First-principles data

r2SCAN meta-GGA predicts that an H atom (of a hydroxyl; nearest O at 1.007 and 1.55 Å; its O has Ga at 1.91 Å (which has 5 O), Ga at 1.95 Å (3 O)) at interstitial H (charge -1; as a hydroxyl; nearest metals Ga at 2.4 Å, Ga at 2.5 Å, Ga at 2.6 Å, Ga at 2.6 Å and Ga at 2.9 Å) in a-Ga-Zn-O (cation ratio Ga:Zn = 5:1) (remark: such values missed their lab check, which had only other elements; a learned potential made the glass; metals trap two of the electrons; includes a lasting rearrangement of the glass) has a quadrupole coupling C_Q of ²H of 0.173 MHz and a field-gradient asymmetry η of 0.19.
TASK predicts that V_Si near the SiO<sub>2</sub>/Si(001) interface, model 3 (depth 2.1 Å in Si (interface 1), site coordinated by 4 Si) (remark: one site in one model; shallow levels aren't counted; the defect moves or rebonds away from this site; includes a wider rearrangement of the stack; its rebonding leaves an atom further out short of a bond) has a stable charge with the Fermi level at the VBM of Si of 1 e and a stable charge with the Fermi level at the CBM of Si of -1 e.
DD-PBE0 on HSE06 geometries gives the (Ca<sub>Ga</sub>–Zn<sub>Ga</sub>) defect complex in wurtzite GaN (Q = -1, S = 1/2, point group ~Cs) a net spin on all the Ca atoms of 0.04 electrons, a net spin on all the Ga atoms of -0.01 electrons, a net spin on all the N atoms of 0.96 electrons and a net spin on all the Zn atoms of 0.02 electrons.
HSE06 on r2SCAN geometries predicts that Zn2SnO4 (P4122) with Mo on 12.5% of the Sn sites (1.5×10²¹ cm⁻³) (periodic array of neutral dopants, at the undoped r2SCAN lattice, no spin-orbit coupling) (remark: not checked against measurements; other states lie between the host-like edges) has a calculated change in the band gap on doping (between the host-like band edges) of 0.163 eV and a calculated gap between the doped cell's filled and empty bands (at the sampled k-points) of 1.505 eV.
r2SCAN+rVV10 on rev-vdW-DF2 geometries gives an ordered monolayer of the carboxylic acid C9H18O2 (R-COOH → RCOO* + ½ H2, R = octyl) on bare tetragonal W<sub>2</sub>N(001), of the β-Mo<sub>2</sub>N type (5.46 molecules/nm², 1 per cell) (remark: not checked against measurements; the uncoated surface has a lower, rebuilt form) a reaction energy per molecule (from the uncoated surface and the gas, negative if favourable) of -3.73 eV.
HSE06 on r2SCAN geometries gives an In atom (bonded to 5 O; 2.47 Å from the defect) at interstitial H (charge -1; as a hydroxyl; nearest metals In at 2.3 Å, Zn at 2.4 Å, In at 2.5 Å, In at 2.7 Å and In at 2.9 Å) in amorphous mixed oxide of indium, gallium and zinc in the atomic proportions 10:1:1 (remark: such values missed their lab check, which had only other elements; a learned potential made the glass; it may ionize in a larger cell; metals trap two of the electrons, and in HSE06 such forms are almost never as stable as charge +1; includes a lasting rearrangement of the glass) a quadrupole coupling C_Q of ¹¹⁵In of -72 MHz.
r2SCAN-D4/SMD//B3LYP-D4 gives the aqueous cleavage of the Si-O bond of SiF3-OSi(OH)3 (a cluster model of SiO2) by OH⁻ (2 further explicit waters, etchant at 1 mol/L, associative path) (remark: this method missed its lab check) a Gibbs energy barrier at 25 °C (largest rise from the reactants or any minimum reached first) of 64.4 kJ/mol and a log10 of the Eyring rate per bond in s⁻¹ (25 °C, 1 mol/L of etchant) of 1.5.
HSE06-D3(BJ)//r2SCAN+rVV10 predicts that the reaction Si (second layer) + Ge (top layer) → Si (top layer) + Ge (second layer) (direct exchange between the top two layers; the two bonded atoms swap places directly, with no adatom or vacancy to help) on clean Si(001)-(2×1) with a top layer of Ge (2.36 nm² surface cell) (remark: not checked against measurements) has an activation barrier (largest rise from a minimum to a saddle) of 1.91 eV and a reverse barrier (largest rise from a minimum to a saddle) of 1.58 eV.
DFT-LDA gives a bilayer of WSiGeN4 (N-Ge-N-W-N-Si-N from the bottom) on WSiGeN4 (N-Si-N-W-N-Ge-N from the bottom) in AbBcBbA AcCbCcA stacking (anion positions in capital letters, lowest atomic plane first) (remark: not checked against measurements) an energy relative to AbBcBbA BaAcAaB stacking of 64.47 meV per unit cell and an interlayer spacing between the facing atomic planes of 3.523 Å.
DFT (PBEsol) gives lanthanum-doped tetragonal Hf<sub>0.5</sub>Zr<sub>0.5</sub>O<sub>2</sub> (space group P42/nmc) with La on 12.5% of its cation sites and compensating vacancies on 3.12% of its O sites (coherent with the (001) plane of the polar phase at +2% biaxial strain, in its own most stable orientation, one SQS supercell (Hf<sub>14</sub>Zr<sub>14</sub>La<sub>4</sub>O<sub>62</sub>)) (remark: the same calculation in r2SCAN+rVV10 missed its lab check; the polar phase is strongly distorted; the tetragonal cell is distorted, and is tetragonal only on average) an energy relative to the polar Pca21 film of -0.2 meV per formula unit.
ωB97M(2) with measured sublimation enthalpies and rev-vdW-DF2's formation energy of the solid predicts that the reaction MoH2Cp2(g) + Si2H6(g) → MoSi2(s) + 2 CpH(g) + 3 H2(g) (remark: the same calculation in ωB97M-V missed its lab check) has a reaction enthalpy at 298 K of -1.72 eV.
PBEsol ΔSCF on r2SCAN+rVV10 geometries gives an O atom (in C3H7O2V; bonded to V) of the adsorbed product of the step O-VO(OiPr)2* + H → O-VO(OiPr)* + iPrOH (earlier: VO(OiPr)3 binds at O-H and loses OiPr as iPrOH) on SiO<sub>2</sub>(101) (α-cristobalite, single SiOH: 4.9 nm⁻²) (coverage = 0.61/nm2) (remark: not checked against measurements; the product may have lower forms) a core-level O 1s binding-energy shift (relative to O bonded to V in gaseous VO(OiPr)3) of -0.31 eV.
DFT (PBEsol) predicts that the band of the symmetric C-H stretch of CH3 bonded to In (2 modes per cell) at the reacting site after the step InMe3 → InMe2* + Me* on clean Ru(0001) (cell area 1.0 nm²) (remark: not checked against measurements; the product may have lower forms) has an infrared intensity (per cell, field normal to the surface) of 10 km/mol.
r2SCAN meta-GGA predicts that Fe at the Σ5 (210)[001] symmetric tilt grain boundary in bcc Mo (one solute atom per 0.89 nm²) (remark: only its sign was checked against measurements) has a Rice-Wang change in the work of separation per solute atom (negative if embrittling) (solute left where the cleavage finds it) of -0.32 eV and a change in the work of separation per area (solute left where the cleavage finds it) of -0.06 J/m².
r2SCAN+rVV10 gives the reaction Si-O + H2S → Si-SH + H-O of one molecule with one Si-O bond in Si<sub>2</sub>N<sub>2</sub>O (amorphous) (single representative site, Si-O length 1.64 Å, attacked Si coordination 1 O + 3 N, leaving O coordination 2 Si, Si-O-Si angle 114 deg, intact molecule beside the bond) (remark: a learned potential made the glass; other bonds change too) a distance from the attacked Si to the leaving O of 1.65 Å, a distance from the attacked Si to the molecule's S of 3.40 Å, a distance from the molecule's S to the transferred H of 1.34 Å and a distance from the leaving O to the transferred H of 2.30 Å.
transition-state theory with Eckart tunneling on r2SCAN-D4//ωB97X-D3(BJ) gives the gas-phase proton-transfer reaction IrH(PF3)4 + HCl → IrCl(PF3)4 + H2 (remark: the same calculation in ωB97M-V missed its lab check on rates; a lower saddle may exist) a log10 of the rate constant in cm³ molecule⁻¹ s⁻¹ (100 °C, high-pressure limit) of -37.5, a log10 of the rate constant in cm³ molecule⁻¹ s⁻¹ (200 °C, high-pressure limit) of -32.3, a log10 of the rate constant in cm³ molecule⁻¹ s⁻¹ (300 °C, high-pressure limit) of -28.9 and a log10 of the rate constant in cm³ molecule⁻¹ s⁻¹ (400 °C, high-pressure limit) of -26.5.